DFT results

DFT-PBEsol run on A15 V3Pd (Pm-3n) finished: density of electronic states g(E) within roughly 0.4 eV on either side of the Fermi level = 1.338 states/eV per atom
hybrid DFT (HSE06) run on La2Au4Ga3Si (C222), Cd substituting for Au (site 1 of 3), 1 in 12 finished: density of electronic states g(E) within roughly 0.4 eV on either side of the Fermi level = 0.387 states/eV per atom
DFT (r2SCAN) run on Mg2Tl (P31m), neutral H interstitial, 54-atom cell finished: density of electronic states g(E) within roughly 0.4 eV on either side of the Fermi level = 0.333 states/eV per atom
DFT (LDA) run on Pt5SnSb (P4/mmm), Si substituting for Sb, 1 in 4 finished: density of electronic states g(E) within roughly 0.4 eV on either side of the Fermi level = 0.332 states/eV per atom
optB88-vdW run on ordered MoReS2.5Te1.5 (Pm), neutral vacancy on the tellurium sublattice (V_Te) (site 3 of 3), 48 atoms/cell finished: density of electronic states g(E) within roughly 0.4 eV on either side of the Fermi level = 0.401 states/eV per atom
DFT (r2SCAN) run on Ti4N2AsSb (P-6m2) finished: density of electronic states g(E) within roughly 0.4 eV on either side of the Fermi level = 0.494 states/eV per atom
r2SCAN-L run on Ta3Sn (Pm-3n) finished: density of electronic states g(E) within roughly 0.4 eV on either side of the Fermi level = 1.011 states/eV per atom
DFT-PBEsol run on Sr3IrN3 (P63/m), neutral oxygen interstitial defect (O_i), 28 atoms/cell finished: density of electronic states g(E) within roughly 0.4 eV on either side of the Fermi level = 0.579 states/eV per atom
DFT-PBEsol run on HfMn2Al4 (I4/mmm) finished: density of electronic states g(E) within roughly 0.4 eV on either side of the Fermi level = 0.689 states/eV per atom, degree of spin polarisation around EF = 10.93 %, largest atomic spin magnetic moment = 2.167 Bohr magnetons, magneto-crystalline anisotropy energy per atom (positive values indicate an easy axis) = 0.056 meV per atom, magnetocrystalline anisotropy energy density (positive for an easy axis) = 0.609 MJ/m³, orbital magnetic moment μL of the most magnetic species = 0.047 Bohr magnetons
DFT-PBEsol run on Ti5TaAl2C4 (P-3m1), neutral C vacancy (next to 6 Ti), 48-atom cell finished: density of electronic states g(E) within roughly 0.4 eV on either side of the Fermi level = 0.392 states/eV per atom
DFT (r2SCAN) run on WRh3 (P63/mmc), silicon substituting for rhodium (Si_Rh), 1 out of 18 finished: density of electronic states g(E) within roughly 0.4 eV on either side of the Fermi level = 0.683 states/eV per atom
hybrid DFT (HSE06) run on Ta2TiC2Si (I4mm) finished: density of electronic states g(E) within roughly 0.4 eV on either side of the Fermi level = 0.205 states/eV per atom
DFT-PBEsol run on Mg6RhIn2 (P31m), neutral vacancy on the indium sublattice (V_In), 54 atoms/cell finished: density of electronic states g(E) within roughly 0.4 eV on either side of the Fermi level = 0.381 states/eV per atom
hybrid DFT (HSE06) run on Au4In7Bi (P-43m), Cd substituting for In (site 1 of 3), 1 in 14 finished: density of electronic states g(E) within roughly 0.4 eV on either side of the Fermi level = 0.304 states/eV per atom
r2SCAN+SOC run on ScTi2PtN (I4/mcm), neutral vacancy on the scandium sublattice (V_Sc), 30 atoms/cell finished: density of electronic states g(E) within roughly 0.4 eV on either side of the Fermi level = 0.590 states/eV per atom
hybrid DFT (HSE06) run on delta-Sb2Te, indium substituting for antimony (In_Sb) (site 2 of 3), 1 out of 24 finished: density of electronic states g(E) within roughly 0.4 eV on either side of the Fermi level = 0.135 states/eV per atom
DFT (r2SCAN) run on Ti2MoSi2 (P4/mbm) finished: density of electronic states g(E) within roughly 0.4 eV on either side of the Fermi level = 0.454 states/eV per atom
DFT-PBEsol run on Ti3SiGe2 (P63/mmc) finished: density of electronic states g(E) within roughly 0.4 eV on either side of the Fermi level = 0.410 states/eV per atom
TM run on LaAu4AgGa2 (R-3m) finished: density of electronic states g(E) within roughly 0.4 eV on either side of the Fermi level = 0.371 states/eV per atom
DFT-PBEsol run on Ba6PdAg5 (Cmmm) finished: density of electronic states g(E) within roughly 0.4 eV on either side of the Fermi level = 0.760 states/eV per atom, arithmetic mean of the Voigt and Reuss shear moduli = 13.26 GPa, Hill Young's modulus EH = 34.59 GPa, ν_VRH = 0.304, isotropic aggregate VP = 2.681 km s⁻¹, aggregate shear-wave velocity VS = 1.422 km s⁻¹
vdW-DF3-opt2 run on Ta (Im-3m) finished: density of electronic states g(E) within roughly 0.4 eV on either side of the Fermi level = 1.365 states/eV per atom, arithmetic mean of the Voigt and Reuss shear moduli = 60.81 GPa, Hill Young's modulus EH = 165.6 GPa, single-crystal elastic constant C11 = 268.6 GPa, single-crystal elastic constant C12 = 165.2 GPa, single-crystal elastic constant C44 = 67.73 GPa; vs observed: shear modulus = 70 GPa, Young's modulus = 186 GPa (bulk), C11 = 260.2 GPa (bcc, 298 K), C12 = 161 GPa (bcc, single crystal, 298 K), C44 = 82.6 GPa (cubic, single crystal, 298 K)
hybrid DFT (HSE06) run on CoNiCuAl3 (P4mm) finished: density of electronic states g(E) within roughly 0.4 eV on either side of the Fermi level = 0.265 states/eV per atom, degree of spin polarisation around EF = -23.44 %, largest atomic spin magnetic moment = 1.201 Bohr magnetons
hybrid DFT (HSE06) run on Sr2Cu3Ga4Ge (P-4m2), aluminum substituting for germanium (Al_Ge), 1 out of 4 finished: density of electronic states g(E) within roughly 0.4 eV on either side of the Fermi level = 0.331 states/eV per atom
vdW-DF-cx run on filled skutterudite SrPt4Ge12, gold substituting for platinum (Au_Pt), 25% Au-doped (remark: doubtful: the average over energy may be far from the value at the Fermi level itself, and can even change the other way) finished: density of electronic states g(E) within roughly 0.4 eV on either side of the Fermi level = 0.445 states/eV per atom
MN15-L run on NiCu2Al (P4/mmm) finished: density of electronic states g(E) within roughly 0.4 eV on either side of the Fermi level = 0.393 states/eV per atom
DFT (r2SCAN) run on LaAg3Al2 (P6/mmm), lead substituting for aluminum (Pb_Al), 1 out of 12 finished: density of electronic states g(E) within roughly 0.4 eV on either side of the Fermi level = 0.539 states/eV per atom
DFT-PBEsol run on WSi4C5 (P3m1) finished: density of electronic states g(E) within roughly 0.4 eV on either side of the Fermi level = 0.203 states/eV per atom
DFT-PBEsol run on CuNi2TeO6 (R3) finished: density of electronic states g(E) within roughly 0.4 eV on either side of the Fermi level = 0.442 states/eV per atom, degree of spin polarisation around EF = -56.71 %, largest atomic spin magnetic moment = 1.397 Bohr magnetons
hybrid DFT (HSE06) run on Ti10Ga6N (P-31m), tungsten substituting for titanium (W_Ti) (site 2 of 3), 1 out of 20 finished: density of electronic states g(E) within roughly 0.4 eV on either side of the Fermi level = 0.609 states/eV per atom
DFT-PBEsol run on Sc2Mn2CSi2 (I4/mmm), titanium substituting for scandium (Ti_Sc), 1 out of 10 finished: density of electronic states g(E) within roughly 0.4 eV on either side of the Fermi level = 0.797 states/eV per atom, degree of spin polarisation around EF = -2.89 %, net spin magnetic moment per cell = 5.646 Bohr magnetons, largest atomic spin magnetic moment = 0.557 Bohr magnetons
DFT (LDA) run on Sc5CO5 (C2/m), neutral vacancy on the oxygen sublattice (V_O) (site 1 of 3), 33 atoms/cell finished: density of electronic states g(E) within roughly 0.4 eV on either side of the Fermi level = 0.264 states/eV per atom
TM run on TiAlIr2Co8 (P-4m2) finished: density of electronic states g(E) within roughly 0.4 eV on either side of the Fermi level = 1.085 states/eV per atom, degree of spin polarisation around EF = -57.93 %, largest atomic spin magnetic moment = 1.638 Bohr magnetons